Within LDA, the (1 1 0) facet of RhPtAl2 in P4/mmm, tetragonal (11.0 Å thick film) is found to have a work function Φ of 4.86 eV.
Within r²SCAN+D3(BJ)-ATM, the (0 1 0) facet of W2MoN3 in Cm, monoclinic (4.3 Å thick film) is found to have a work function Φ of 4.31 eV.
Within GGA-PBEsol, the (11-20) facet of VSiC2 in P3m1, trigonal (6.2 Å thick film) is found to have a work function Φ of 4.41 eV.
Within GGA-PBEsol, the (0 1 0) facet of HfTiGe2 in Amm2, orthorhombic (7.6 Å thick film) is found to have a work function Φ of 3.91 eV.
Within GGA-PBEsol, the (10-11) surface of PtCu4 in R-3m (9.1 Å film) is found to have a work function Φ of 4.86 eV.
Within GGA-PBE, a neutral phosphorus vacancy (site 2 of 3) in a sheet of SiP (36 atoms per supercell) (remark: doubtful) is found to have a work function Φ of 5.25 eV.
The (11-20) facet of Rb6PAs in P-6m2, hexagonal (15.3 Å thick film) was studied in GGA-PBE (remark: doubtful), where its work function Φ equals 2.26 eV.
Within PW91, a (001)-oriented film of CuAuSn (slab thickness of about 13 Å) is found to have a work function Φ of 4.58 eV.
Within GGA-PBEsol, a (100)-oriented film of Y3Au2 (slab thickness of about 8 Å) is found to have a work function Φ of 3.49 eV.
Within r²SCAN, the (1 0 0) facet of Cu2Sb-type MnAlGe (9.6 Å thick film) is found to have a work function Φ of 4.65 eV.
The (001) surface of B20 CoSi in P213 (8.8 Å film) was studied in r²SCAN, where its work function Φ equals 4.55 eV. Experiment gives CoSi (P213) a work function of 4.87 eV (polycrystal).
Within revPBE, the (1 0 0) facet of TaIrSi2 in Pmn2_1, orthorhombic (10.3 Å thick film) is found to have a work function Φ of 4.26 eV.
Within LDA, the (11-20) facet of MoP in P-6m2, hexagonal (6.4 Å thick film) is found to have a work function Φ of 4.82 eV.
Within GGA-PBE, the (11-20) facet of HfNbCN in R3m, rhombohedral (8.0 Å thick film) is found to have a work function Φ of 3.43 eV.
Within r²SCAN, the (1 1 0) facet of full-Heusler LiIrGa2 (8.5 Å thick film) is found to have a work function Φ of 4.34 eV.
A sheet of Hf2TiSe3Te3 in Cm (1 layer) was studied in PBE+D3(BJ), where its work function Φ equals 4.89 eV.
Within GGA-PBEsol, the (1 0 0) facet of ZrPtSi2 in Pmn2_1, orthorhombic (4.1 Å thick film) is found to have a work function Φ of 4.53 eV.
The (11-20) facet of SiC in P3m1, trigonal (4.6 Å thick film) was studied in GGA-PBE, where its work function Φ equals 4.84 eV. Measurements on SiC (hexagonal, P63mc) find a work function of 4.4 eV (300 K).
Within r²SCAN, a (001)-oriented film of NiAl (~10 Å thick, indexed on the ordered crystal's axes) is found to have a work function Φ of 3.85 eV.
A 2D sheet of TiSnS3Se in Pm, monoclinic (2-layer-thick film) was studied in LDA (remark: doubtful), where its work function Φ equals 6.18 eV.
The (0 0 1) facet of B20 AuBe (7.0 Å thick film) was studied in GGA-PBEsol, where its work function Φ equals 4.93 eV.
The (11-20) surface of LaNi2Si in R-3m (8.0 Å film) was studied in rVV10, where its work function Φ equals 3.94 eV.
Within LDA, the (1 0 0) facet of NiAl5 in C2/m, monoclinic (13.3 Å thick film) is found to have a work function Φ of 4.19 eV.
The (1 0 0) facet of TiVSi2 in Immm, orthorhombic (5.1 Å thick film) was studied in r²SCAN, where its work function Φ equals 4.10 eV.
Within GGA-PBE, the (1 0 0) facet of WMo2Ni2 in C2/m, monoclinic (11.9 Å thick film) is found to have a work function Φ of 4.25 eV.
Within GGA-PBE, a (100)-oriented film of IrCo2Ni (~10 Å slab cut parallel to {100} of the tetragonal parent structure, with Rh occupying the outermost Co sites) is found to have a work function Φ of 4.80 eV.
A (110)-oriented film of CuZn (approximately 8 Å thick, with Ti on the outermost Cu sites) was studied in GGA-PBEsol, where its work function Φ equals 4.64 eV.
Within PW91, the (0 1 0) facet of IrPd3 in P2_1/m, monoclinic (3.9 Å thick film) is found to have a work function Φ of 5.22 eV.
Within RPBE, the (11-20) facet of ZrTiCS in R3m, rhombohedral (10.0 Å thick film) is found to have a work function Φ of 3.25 eV.
Within r²SCAN, the (1 1 0) facet of LaPt2Si2 in P4/nmm, tetragonal (8.5 Å thick film) is found to have a work function Φ of 3.98 eV.
The (0 1 0) facet of TiNiGe2 in Pmn2_1, orthorhombic (11.8 Å thick film) was studied in LDA, where its work function Φ equals 4.01 eV.
Within PW91, a 2D sheet of TiSnS2Se2 (remark: doubtful) is found to have a work function Φ of 6.03 eV.